Computed values

PBEsol on rescaled r²SCAN geometries gives Cl trapped at a vacancy of C in V2AlC [P63/mmc] (Cl next to 6 V) (remark: not checked against measurements) an Eb of interstitial Cl to the vacancy (no ZPE, Eb > 0 for attraction) of 2.29 eV and a Cl–vacancy binding energy (relative to interstitial Cl, positive for attraction, with r2SCAN ZPE correction) of 2.28 eV.